Simulation summary

We ran r²SCAN on the 9 O atoms (those within 4 Å of the defect) at an O vacancy holding one H (charge -1; as H on metal; the missing O was bonded to 2 In and 1 Ga; nearest metals Ga at 1.7 Å, In at 1.9 Å, Ga at 3.3 Å, Zn at 3.6 Å and In at 3.7 Å) in InGaZnO4 in a low-density amorphous state at 4.75 g/cm³ (remark: not checked against measurements; a learned potential made the glass; it may ionize in a larger cell; metals trap two of the electrons, and in HSE06 such forms are almost never as stable as charge +1; without the cell's charged background, about 0.2 eV higher per unit of positive charge) and found that its average initial-state O 1s core-level binding energy shift relative to the same atoms in the defect-free structure is -0.26 eV.
We ran RPBE on r2SCAN geometries on one impact of a neutral 5 eV F atom on rearranged form of amorphous SiO2 with F (incident along the normal, aimed at a point 0.1 Å from the highest Si atom, on a line that passes 0.89 Å from F 0.8 Å above the top and 0.10 Å from Si 0.4 Å below the top, slab at 0 K, at the moment of the greatest force on the projectile) (remark: not checked against measurements; one trajectory, not a mean; a learned potential made the glass) and found that its E_pot relative to the resting slab plus the isolated projectile is 1.78 eV.
When the reaction SiCl2(g) + Cl* → SiCl3* (insertion in a surface bond) at a surface Si atom that is rebonded to a step on Cl-covered Si(001)-2×1 with rebonded SB steps (4.73 nm² cell) is calculated with transition-state theory on RPBE//r2SCAN+rVV10 (remark: not checked against measurements), the common logarithm of the barrier-crossing frequency per free site, in s⁻¹, from the gas at 1 Torr and 400 °C is -6.2, the common logarithm of the barrier-crossing frequency per free site, in s⁻¹, from the gas at 1 Torr and 600 °C is -4.5, the common logarithm of the barrier-crossing frequency per free site, in s⁻¹, from the gas at 1 Torr and 800 °C is -3.4 and the common logarithm of the barrier-crossing frequency per free site, in s⁻¹, from the gas at 1 Torr and 1000 °C is -2.6.
When SiCl2 adsorbed at the bare (-111) face of monoclinic HfO2 (molecularly adsorbed at 0.76 per nm²) is calculated with RPBE-D3//r2SCAN+rVV10 (remark: not checked against measurements; a bond of the surface opens), the Ead (negative values indicate attraction to the surface) is -0.85 eV.